Calculated properties

crystal	symmetry	method	result
NaAlSe2	I-42d	HSEsol	calculated min. direct gap 3.509 eV; m_h* (harmonic average over directions) 0.575 m0
As3BiRu2	Pm	HSE06 hybrid DFT	calculated min. direct gap 1.017 eV; median of the energy distribution of optical transitions 3.509 eV